Q: What does r2SCAN+rVV10 give for a single Ru adatom on monolayer WSe2 under 3% of biaxial tension?
A: The shortest interatomic distance to Se at the top of the lowest hopping barrier is 2.36 Å, the Δz from the clean surface's topmost atom, at the saddle point of the hop with the lowest activation energy is 1.31 Å, the Bader charge at the saddle point of the lowest-barrier hop is 0.30 e and the adatom local spin magnetic moment, magnitude, by Hirshfeld analysis at the saddle of the minimum-barrier hop is 1.76 μ_B.